First-principles data

Calculations on orthorhombic K2LiZnBr5 in Cmc21 with r2SCAN+rVV10 shifted to the HSE06 gap yield a photon energy at which the direct absorption coefficient reaches 1 μm⁻¹ of 4.47 eV, a theoretical absorption threshold measured from the band-gap energy of 0.30 eV, a photon energy at which the direct absorption coefficient reaches 10 μm⁻¹ of 6.24 eV, an α at 589 nm (direct transitions only) of 0.00 per μm and an ideal solar cell efficiency for a 0.5 μm thick absorber with direct absorption only of 0.0 %.
With DFT-r2SCAN, we obtain for Ti4MnRu5 in P4/mmm a D(E_F) of 0.35 per eV per atom.